Calculated properties

DFT (PBEsol) predicts that CrRhPt$_{14}$ (No. 123) has a density of states within about 0.4 eV of the Fermi level of 1.364 states/eV per atom, a spin polarisation near the Fermi level of 14.41 % and a largest spin moment on one atom of 2.434 μB.
r2SCAN+rVV10 predicts that the (010) BaSrCrO$_4$ surface (No. 11) (5.8 Å film) has a largest spin moment on one atom of 1.553 μB.
BEEF-vdW gives the (010) AuCu$_4$ surface (No. 71) (3.5 Å film) (remark: doubtful) a work function of 4.69 eV.
r2SCAN+SOC predicts that CsHSe (P21/m) (remark: doubtful: it includes the strain energy of another functional's geometry) has an energy of formation of -0.85 eV per atom. In experiments on CsHSe (Pm-3m), the formation enthalpy is -36.7 kcal/mol (298 K).
PBEsol+DMFT gives tungsten replacing zirconium (W$_\text{Zr}$) (site 1 of 4) in HfZr$_4$MoN$_6$ (No. 156) (1 in 16) a largest lasting moment of a d shell in the paramagnet of 0.207 μB and a largest instantaneous moment of a d shell of 1.736 μB.
SOGGA gives the (100) NpAl$_4$ surface (No. 74) (8.8 Å film) (remark: not the ground state; doubtful: the run may have ended in a false, metastable or unconverged electronic or spin state) a net moment of 0.44 μB per atom.
HSE06 hybrid DFT predicts that a neutral vacancy on the palladium sublattice (V$_\text{Pd}$) in Pt$_3$Pd$_3$GeSi$_2$ (No. 143) (27-atom cell) has a density of states within about 0.4 eV of the Fermi level of 0.164 states/eV per atom.
HSE06 hybrid DFT predicts that the (110) Mn$_5$ZnGa$_4$ surface (No. 123) (7.6 Å film) has a work function of 4.15 eV.
DFT (PBEsol) gives a neutral vacancy on the potassium sublattice (V$_\text{K}$) (6-fold site) in K$_3$Mn$_2$O$_8$ (No. 166) (26-atom cell) a density of states within about 0.4 eV of the Fermi level of 0.439 states/eV per atom, a spin polarisation near the Fermi level of 31.07 %, a net spin moment of the cell of 0.997 μB and a largest spin moment on one atom of 0.322 μB.
DFT (PBEsol) gives the (100) Zn$_6$S$_5$Te surface (No. 5) (17.4 Å film) an electron affinity of 3.85 eV.
MS1 gives the (001) CoPt surface (No. 129) (14.4 Å film) a net moment of 1.17 μB per atom.
PBEsol+DMFT gives the (100) NbFeNi$_2$ surface (No. 139) (9.0 Å film) a largest lasting moment of a d shell in the paramagnet of 2.538 μB and a largest instantaneous moment of a d shell of 2.736 μB.